Calculated properties

crystal	space group	method	DOS near EF (about ±0.2 eV) [states/eV per atom]
CGa2Ti6	P-62m	LDA	0.825
GeLaPRh2	I4mm	BEEF-vdW	0.675